Simulation summary

## NbZrGe2O8 (P-42m)
MACE-MPA-0 (machine-learned potential) results
remark: without LO-TO splitting
highest optical phonon frequency at Γ: 780 cm-1

## BAlSb2 (Cm)
AM05 results
atomic volume: 19.4 Å³ per atom

## RbKHfCl6 (I-4)
LAK results
calculated minimum vertical band gap: 4.779 eV

## MoSbF6 (P-3)
PBEsol results
remark: not the ground state; doubtful: the cells may be in different spin or electronic states, so their differences needn't come from the stated change
CBM effective mass: 5.99 mₑ

## CoPd2Ni4 (R3m)
SOGGA results
remark: doubtful: it includes the strain energy of another functional's geometry
formation energy per atom: 0.09 eV/atom

## Sc3ZrIn2C2 (P-3m1)
r2SCAN results
crystallographic density Dx: 5.366 g cm⁻³
mean nearest-neighbor separation: 2.522 Å
lattice parameter a: 3.355 Å
c lattice constant: 30.45 Å
average nearest-neighbor distance at the 3-coordinate Sc site: 2.305 Å

## Nb8Ni3Ru (C2/m)
MACE-MPA-0 (machine-learned potential) results
bulk modulus K: 196 GPa

## SnC (P6_3mc), +1.6% uniaxial strain along [11-20]
r2SCAN results
CBM effective mass: 0.09 mₑ

## WAlO4 (Immm), at 20 GPa
r2SCAN results
remark: doubtful: the cells may differ in a second way, such as a distortion that only some of them made, so their differences needn't come from the stated change
lattice parameter a: 6.241 Å
b-axis lattice constant: 6.197 Å
c lattice constant: 11.70 Å
crystallographic density Dx: 8.066 g cm⁻³
mean nearest-neighbor separation: 1.872 Å
shortest bond length from W to its first coordination sphere: 1.882 Å
lab value: WAlO4 (C2/m) at ambient pressure: density 7.69 g/cm³ (single crystal)

## AlMo2Mn (F-43m)
RPA@PBEsol results
remark: not the ground state; doubtful: it includes the strain energy of another functional's geometry
formation energy per atom: -0.03 eV/atom

## AgZnTe2 (Aem2)
PBEsol results
electronic DOS in a window of about ±0.4 eV centered on the Fermi energy: 0.565 states/eV per atom
E − E(I-42d ordering): -1.164 meV/atom

## Pb2Sc2O5 (P4/mmm)
mBEEF results
atomic volume: 15.0 Å³ per atom

## SrPbPCl (Pmm2)
evGW0@r²SCAN results
calculated minimum vertical band gap: 2.336 eV
median optical transition energy: 5.124 eV

## Li2CeN2 (P-3m1)
r2SCAN results
formation energy per atom: -1.18 eV/atom

## ZrSSe, 2D sheet
r²SCAN+rVV10 results
remark: doubtful
VBM depth below vacuum: 6.82 eV

## Mg2Hg2S3Se (Cmm2)
PBEsol results
orientationally averaged effective hole mass (harmonic average): 0.292 mₑ
VRH shear modulus G: 15.76 GPa
E_Hill: 43.20 GPa
Voigt-Reuss-Hill Poisson ratio ν_VRH: 0.371
polycrystalline longitudinal elastic wave velocity vl: 3.828 km/s

## Ag2Zn5Al (Pbam), +1% biaxial strain in the (010) plane
r2SCAN results
remark: doubtful
strain energy: 0.928 meV/atom

## Ba3In2O6 (I4/mmm), +1.5% uniaxial strain along [100], other dimensions held
PBEsol results
calculated minimum vertical band gap: 1.398 eV

## LaFeGa5 (P4/mmm)
PET-OMat-S (machine-learned potential) results
remark: not the ground state
formation energy per atom: -0.37 eV/atom

## Sc4ZrNi5 (P4/mmm)
MS-B86bl results
calculated VBM–CBM gap: 0.00 eV

## NbS2 (R-3m), +3% uniaxial strain along [1-100]
HSE06+D3(BJ) results
electronic DOS in a window of about ±0.2 eV centered on the Fermi energy: 0.468 states/eV per atom
mean magnitude of the group velocity on the Fermi surface: 5.701 10⁵ m/s
strain energy: 8.008 meV/atom
applied uniaxial stress (σ > 0 for tension): 4.341 GPa

## FeCo10Ni (Pmm2), at 10 GPa
EAM (force field) results
atomic volume: 10.6 Å³ per atom

## Zr6RuO (P-1)
PBEsol results
formation energy per atom: -0.85 eV/atom

## SrMgZrVO6 (F-43m)
r2SCAN results
crystallographic density Dx: 4.712 g cm⁻³
mean nearest-neighbor separation: 2.093 Å
lattice parameter a: 7.903 Å
average nearest-neighbor distance at the 12-coordinate Mg site: 2.795 Å

## AuPd4In (Cmmm)
HSEsol results
atomic volume: 15.6 Å³ per atom

## AgSc4AlSe8 (P-42m)
r2SCAN results
orientationally averaged effective hole mass (harmonic average): 1.183 mₑ

## FeCu2Ga3 (P4/mmm)
PBEsol results
electronic DOS in a window of about ±0.2 eV centered on the Fermi energy: 0.262 states/eV per atom
VRH shear modulus G: 52.84 GPa
E_Hill: 141.0 GPa
elastic constant C11: 194.4 GPa
elastic constant C12: 120.7 GPa
elastic constant C13: 116.3 GPa

## Cu6TaVTe8 (P-4m2), +3% biaxial strain in the (110) plane, other dimensions held
HSE06 results
mean nearest-neighbor separation: 2.595 Å
shortest bond length from Ta to its first coordination sphere: 2.636 Å
maximum first-shell Ta–neighbour separation r_max: 3.084 Å

## Ag2PdO2 (Immm)
r2SCAN results
lowest zone-center optical phonon frequency (negative if imaginary): 34.14 cm-1

## Hg4AgAl3 (P4/mmm)
HSE06 results
lowest zone-center optical phonon frequency (negative if imaginary): -36.26 cm-1

## Ruddlesden–Popper Sr4Cr3O10, +1.6% biaxial strain in the (001) plane
PBEsol results
remark: not the ground state
atomic volume: 11.8 Å³ per atom

## Hf2Al2C3 (C2/m)
MACE-MPA-0 (machine-learned potential) results
bulk modulus K: 179 GPa